Zn on the Si site at the (110) twin boundary in MnP-type NiSi, 1.47 solute atoms per nm² by GGA-PBEsol (remark: not checked against measurements) -> segregation energy relative to the equivalent site in bulk NiSi (negative if bound), most stable site -0.34 eV